LAK ΔSCF on r2SCAN geometries run on monoclinic HfO2(010) sandwiched between TiN(001) electrodes with an excess of 7.5 O atoms/nm², Ti atom (bonded to 1 O at 1.81 Å and 5 N at 2.04 to 2.21 Å; 2.7 Å from the defect's centre; in the electrode's outer plane) at H on O's site (2.0 Å into the monoclinic HfO2(010) from the electrode's outer plane) in a stack (remark: atoms' shifts narrowly missed their lab check; one small model of the interface; includes a wider rearrangement of the stack; atoms move off their sites) finished: Ti 2p core-level shift (CLS) referenced to the same atom in the defect-free cell = 0.00 eV